Computed values

C-site vacancy in the interface region of SiO₂ on a 4H-SiC(11̄00) substrate, in 4H-SiC, d = 5.6 Å from interface 1, site CN = 4 (Si) by HSE06 (remark: one site in one model; this method missed its lab check) -> effective electron correlation energy, U_eff, of the defect in charge state -1 0.08 eV
missing O atom near the interface of amorphous La₂O₃ with amorphous HfO₂, layer: amorphous HfO₂, distance from interface 2: 4.1 Å, bonded atoms: 3 Hf by HISS (remark: one site in one model; the same calculation in HSE06 missed its lab check) -> effective electron correlation energy, U_eff, of the defect in charge state 0 1.17 eV, effective electron correlation energy, U_eff, of the defect in charge state -1 -0.06 eV
O interstitial near the amorphous HfO₂/amorphous InGa₃Zn₂O₈ interface, 1.0 Å into the amorphous InGa₃Zn₂O₈ layer from interface #2, charge-+2 geometry bonded to 1 Hf + 1 In + 2 O, charge--2 geometry bonded to 2 Hf + 1 In by r2SCAN (remark: one site in one model; the defect moves or rebonds away from this site; the same calculation in HSE06 missed its lab check) -> effective electron correlation energy, U_eff, of the defect in charge state 0 1.47 eV
an O vacancy near the interface of HfO2/SiO2 on Si(001), 4.6 Å into the amorphous HfO2 from interface 3, the second interface of SiO2 with HfO2, at a site bonded to 3 Hf by TASK (remark: one site in one model; includes a wider rearrangement of the stack; not converged with the cell's size; a lower structure may be missing; the same calculation in HSE06 missed its lab check) -> effective electron correlation energy, U_eff, of the defect in charge state +1 -0.34 eV